* regular Si-O bond near the interface of nitrided SiO2 on the Si(001) surface, 0.9 Å into the amorphous SiO2 from interface 1, total charge 0, reaction: among the atoms of Si-O + HF, a step that breaks F-H and forms Si-F and O-H: HISS + transition-state theory with a kT/h prefactor (remark: one path at one site in one model; a more direct path may be much lower; not checked against measurements) base-10 logarithm of the zero-point-corrected forward rate in s⁻¹ at 125 °C -9.2, base-10 logarithm of the zero-point-corrected forward rate in s⁻¹ at 400 °C 0.1, base-10 logarithm of the reverse rate constant (s⁻¹) including zero-point energy at 125 °C 5.1, base-10 logarithm of the reverse rate constant (s⁻¹) including zero-point energy at 400 °C 8.5